Ti4MoRu3 (P4/mmm, No. 123); HSE12s; density of electronic states g(E) within roughly 0.2 eV on either side of the Fermi level 0.458 states/eV per atom
Na2MoBr6 (R-3, No. 148), ε_[11-20] = -1.5%, uniaxial; PBEsol+SOC; density of electronic states g(E) within roughly 0.2 eV on either side of the Fermi level 0.595 states/eV per atom; maximum site-projected spin moment 1.685 μB; magnitude of the largest atomic orbital magnetic moment 0.152 μB
Ti2Ni2Ga (Cmmm, No. 65); vdW-DF3-opt2; density of electronic states g(E) within roughly 0.2 eV on either side of the Fermi level 0.905 states/eV per atom
TaAgGa2 (P4/mmm, No. 123); hybrid DFT (HSE06); density of electronic states g(E) within roughly 0.2 eV on either side of the Fermi level 0.223 states/eV per atom; G_VRH 62.12 GPa; Hill-averaged Young's modulus 162.8 GPa; elastic tensor component C11 215.3 GPa; elastic tensor component C12 111.2 GPa; elastic tensor component C13 102.5 GPa
TiNi2Si (P6_3/mmc, No. 194); r2SCAN-L; density of electronic states g(E) within roughly 0.2 eV on either side of the Fermi level 0.707 states/eV per atom
HfVS2Te2 (P-3m1, No. 164), fixed HfSnS2Te2 cell; DFT (LDA); density of electronic states g(E) within roughly 0.2 eV on either side of the Fermi level 0.841 states/eV per atom; near-E_F spin polarization 77.24 %; maximum site-projected spin moment 1.406 μB
Sn2Si3C3 (Pm, No. 6), (100) plane strained biaxially by -0.5%; DFT (r2SCAN); density of electronic states g(E) within roughly 0.2 eV on either side of the Fermi level 0.178 states/eV per atom; elastic strain energy 0.402 meV/atom; average in-plane stress (tensile positive) -0.981 GPa
tau-manganese aluminum; BEEF-vdW; density of electronic states g(E) within roughly 0.2 eV on either side of the Fermi level 0.548 states/eV per atom; Fermi velocity averaged over the Fermi surface 4.618 10⁵ m/s; near-E_F spin polarization -39.55 %; maximum site-projected spin moment 2.400 μB [measured: MnAl (τ, P4/mmm): ordered moment = 1.94 μB (for Mn)]
Pb2TiNbO6 (P4/mmm, No. 123), (001) plane strained biaxially by +1%; DFT (PBEsol); density of electronic states g(E) within roughly 0.2 eV on either side of the Fermi level 0.250 states/eV per atom; elastic strain energy 2.888 meV/atom; average in-plane stress (tensile positive) 3.556 GPa
TaMo5 (Cmmm, No. 65); r2SCAN+SOC; density of electronic states g(E) within roughly 0.2 eV on either side of the Fermi level 0.479 states/eV per atom
Sc3Ag2Zn (P4/mmm, No. 123), fixed Sc3Cu2Zn cell; AM05; density of electronic states g(E) within roughly 0.2 eV on either side of the Fermi level 0.836 states/eV per atom
CuGePTe (R3m, No. 160); hybrid DFT (HSE06); density of electronic states g(E) within roughly 0.2 eV on either side of the Fermi level 0.209 states/eV per atom; Fermi velocity averaged over the Fermi surface 4.428 10⁵ m/s